BeO in P63mc, hexagonal wurtzite, tensile loading parallel to [0001], cell otherwise free to deform; r²SCAN; true tensile stress (at 11.2% tensile strain) 30.4 GPa; true tensile stress (at 12.5% tensile strain) 25.6 GPa
SiC in F-43m, uniaxial strain εzz, z ⊥ (111), εxx = εyy = εxy = 0; r²SCAN; true tensile stress (at 1.2% tensile strain) 6.72 GPa; true tensile stress (at 3% tensile strain) 16.0 GPa; true tensile stress (at 6% tensile strain) 29.3 GPa; true tensile stress (at 9% tensile strain) 39.4 GPa; true tensile stress (at 12% tensile strain) 45.9 GPa; true tensile stress (at 15% tensile strain) 47.7 GPa
Cu in Fm-3m, ordered alloy with La substituting for 1 of 16 Cu atoms, charge-neutral Cu15La supercell (Im-3m) under uniaxial tensile stress along [110]; r²SCAN (remark: so low a stress is rough, and there may be a later peak); true tensile stress (at 6.2% tensile strain) 1.37 GPa; true tensile stress (at 7.5% tensile strain) 1.19 GPa
Ru in Fm-3m, uniaxial strain εzz, z ⊥ (110), εxx = εyy = εxy = 0; RPBE (remark: past the first instability in r2SCAN); true tensile stress (at 6% tensile strain) 25.7 GPa; true tensile stress (at 9% tensile strain) 33.9 GPa; true tensile stress (at 12% tensile strain) 39.7 GPa; true tensile stress (at 15% tensile strain) 43.5 GPa; true tensile stress (at 18% tensile strain) 45.7 GPa; true tensile stress (at 21% tensile strain) 46.6 GPa
NbP in I41md, NbAs-type, uniaxial tension along [001], other stress components relaxed; RPBE; true tensile stress (at 15% tensile strain) 22.0 GPa; true tensile stress (at 17.5% tensile strain) 24.6 GPa; true tensile stress (at 20% tensile strain) 26.9 GPa; true tensile stress (at 22.5% tensile strain) 28.9 GPa; true tensile stress (at 25% tensile strain) 30.6 GPa; true tensile stress (at 27.5% tensile strain) 31.7 GPa
BaF2 in Fm-3m, CaF2 prototype, tensile axis ∥ [111], all other σij = 0; r²SCAN; true tensile stress (at 15% tensile strain) 6.16 GPa; true tensile stress (at 17.5% tensile strain) 6.05 GPa; true tensile stress (at 20% tensile strain) 5.77 GPa
ZnS in F-43m, stretched along [100], otherwise unconstrained; RPBE (remark: past the first instability in r2SCAN); true tensile stress (at 47.5% tensile strain) 24.9 GPa; true tensile stress (at 50% tensile strain) 25.0 GPa; true tensile stress (at 52.5% tensile strain) 24.8 GPa; true tensile stress (at 55% tensile strain) 24.6 GPa; true tensile stress (at 57.5% tensile strain) 24.1 GPa
GaSb in F-43m, stretched along [221], otherwise unconstrained; RPBE; true tensile stress (at 1% tensile strain) 0.72 GPa; true tensile stress (at 2.5% tensile strain) 1.81 GPa; true tensile stress (at 5% tensile strain) 3.36 GPa; true tensile stress (at 7.5% tensile strain) 4.69 GPa; true tensile stress (at 10% tensile strain) 5.77 GPa; true tensile stress (at 12.5% tensile strain) 6.56 GPa
InN in P63mc, hexagonal wurtzite, tensile loading parallel to [2-1-10], cell otherwise free to deform; PBEsol; true tensile stress (at 1% tensile strain) 1.50 GPa; true tensile stress (at 2.5% tensile strain) 3.68 GPa; true tensile stress (at 5% tensile strain) 7.08 GPa; true tensile stress (at 7.5% tensile strain) 10.2 GPa; true tensile stress (at 10% tensile strain) 13.0 GPa; true tensile stress (at 12.5% tensile strain) 15.5 GPa
AlAs in F-43m, uniaxial strain εzz, z ⊥ (110), εxx = εyy = εxy = 0; r²SCAN; true tensile stress (at 1.2% tensile strain) 1.69 GPa; true tensile stress (at 3% tensile strain) 4.04 GPa; true tensile stress (at 6% tensile strain) 7.48 GPa; true tensile stress (at 9% tensile strain) 10.3 GPa; true tensile stress (at 12% tensile strain) 12.6 GPa; true tensile stress (at 15% tensile strain) 14.3 GPa
WC in P-6m2, structure type WC, [0001] tensile test with a constant 2 GPa equal triaxial tensile prestress, otherwise relaxed, stress and strain zeroed after prestressing; RPBE (remark: past the first instability in r2SCAN); true tensile stress (at 12.5% tensile strain) 74.9 GPa; true tensile stress (at 15% tensile strain) 83.7 GPa; true tensile stress (at 17.5% tensile strain) 90.5 GPa; true tensile stress (at 20% tensile strain) 95.0 GPa; true tensile stress (at 22.5% tensile strain) 97.5 GPa; true tensile stress (at 25% tensile strain) 98.7 GPa
W in Im-3m, ordered alloy with Ga substituting for 1 of 16 W atoms, W15Ga (Pm-3m), neutral cell, [100] uniaxial tension with lateral and shear stresses relaxed; PBEsol; true tensile stress (at 15% tensile strain) 23.7 GPa; true tensile stress (at 17.5% tensile strain) 21.6 GPa
Al3Sc in Pm-3m, L12 structure, under a constant hydrostatic tension of 2 GPa, in tension along [111], other stresses relaxed, stress and strain counted from the hydrostatic state; PBEsol; true tensile stress (at 15% tensile strain) 13.5 GPa; true tensile stress (at 17.5% tensile strain) 13.9 GPa; true tensile stress (at 20% tensile strain) 14.0 GPa; true tensile stress (at 22.5% tensile strain) 14.0 GPa; true tensile stress (at 25% tensile strain) 14.0 GPa; true tensile stress (at 27.5% tensile strain) 13.9 GPa
Mo3Si in Pm-3n, Cr3Si-type structure, in tension along [110], other stresses relaxed; r²SCAN; true tensile stress (at 15% tensile strain) 29.2 GPa; true tensile stress (at 17.5% tensile strain) 30.4 GPa
Al3V in I4/mmm, D0₂₂, uniaxial tension along [001], other stresses relaxed; r²SCAN (remark: run without spin, though a magnetic state lies lower at the highest stress; past the first instability in r2SCAN); true tensile stress (at 32.5% tensile strain) 31.3 GPa
ZrN in Fm-3m, in tension along [110], other stresses relaxed; r²SCAN; true tensile stress (at 15% tensile strain) 37.9 GPa; true tensile stress (at 17.5% tensile strain) 40.8 GPa; true tensile stress (at 20% tensile strain) 42.9 GPa
V in Im-3m, stretched along [111], otherwise unconstrained; RPBE; true tensile stress (at 1% tensile strain) 0.75 GPa; true tensile stress (at 2.5% tensile strain) 2.15 GPa; true tensile stress (at 5% tensile strain) 4.30 GPa; true tensile stress (at 7.5% tensile strain) 5.35 GPa; true tensile stress (at 10% tensile strain) 7.00 GPa; true tensile stress (at 12.5% tensile strain) 9.97 GPa
InP in F-43m, ordered alloy with N on 1 of 8 P sites, neutral In8P7N cell of symmetry F-43m, in tension along [111], other stresses relaxed; RPBE (remark: the structure may change to another form before the highest stress); true tensile stress (at 20.9% tensile strain) 6.71 GPa
NiSi in Pnma, MnP-type phase, cell edges b < a < c, uniaxial strain ⊥ (001), laterally clamped; r²SCAN (remark: not well converged with the k-mesh, so an early peak may not be real); true tensile stress (at 1.2% tensile strain) 2.92 GPa; true tensile stress (at 3% tensile strain) 7.08 GPa; true tensile stress (at 6% tensile strain) 12.7 GPa; true tensile stress (at 9% tensile strain) 16.8 GPa
AlTi in P4/mmm, L1₀ structure, [110] tensile loading, all other stress components relaxed; r²SCAN (remark: past the first instability in r2SCAN); true tensile stress (at 16.2% tensile strain) 10.3 GPa; true tensile stress (at 17.5% tensile strain) 8.94 GPa
BN in P63/mmc, layered hexagonal structure, uniaxial tension along [10-10], other stresses relaxed; r2SCAN+rVV10; true tensile stress (at 15% tensile strain) 89.0 GPa; true tensile stress (at 17.5% tensile strain) 90.7 GPa; true tensile stress (at 20% tensile strain) 89.0 GPa; true tensile stress (at 22.5% tensile strain) 82.0 GPa
NaCl in Fm-3m, in tension along [100], other stresses relaxed; r²SCAN; true tensile stress (at 1% tensile strain) 0.50 GPa; true tensile stress (at 2.5% tensile strain) 1.18 GPa; true tensile stress (at 5% tensile strain) 2.03 GPa; true tensile stress (at 7.5% tensile strain) 2.60 GPa; true tensile stress (at 8.1% tensile strain) 2.70 GPa; true tensile stress (at 8.8% tensile strain) 2.79 GPa
Mo in Im-3m, ordered alloy with Sb on 1 of 16 Mo sites, neutral Mo15Sb cell of symmetry Pm-3m, in tension along [100], other stresses relaxed; PBEsol; true tensile stress (at 15% tensile strain) 22.1 GPa
CaO in Fm-3m, stretched along [111], otherwise unconstrained; PBEsol (remark: past the first instability in r2SCAN); true tensile stress (at 35% tensile strain) 52.3 GPa; true tensile stress (at 37.5% tensile strain) 53.2 GPa; true tensile stress (at 40% tensile strain) 53.6 GPa; true tensile stress (at 42.5% tensile strain) 53.7 GPa; true tensile stress (at 45% tensile strain) 53.3 GPa; true tensile stress (at 47.5% tensile strain) 53.0 GPa